Simulation summary

Crystal	Space group	Case	Method	Remark	Result
CoSi2	Fm-3m	off-center Zr on Co's site	LAK + defect scattering theory	not checked against measurements; may not be converged with the cell's size	dρ_0/dc (c → 0) 21.5 μΩ cm per at.%
orthorhombic NiSi	Pnma	substitutional Zn impurity at the Ni site (Zn_Ni)	PBEsol + defect scattering theory	not checked against measurements	direction-averaged residual resistivity per atomic percent in the dilute limit 5.73 μΩ cm per at.%